Calculated properties

compound; symmetry; method; remark; energy of mixing ΔE_mix (reference states: Sc2AgZn and Sc2AgCd, both in space group Pmma) [meV/atom]
Sc4Ag2ZnCd intermetallic; C2/m, monoclinic; DFT (LDA); doubtful: it includes the strain energy of another functional's geometry; 6.438